Q: What does r2SCAN give for HfTiMo2W2O18 [I4mm] (remark: doubtful: the cell and its end members may not have kept one structure)?
A: The energy relative to the composition-weighted average of TiMoWO9 and HfMoWO9 in their P4mm forms is -13.02 meV per atom.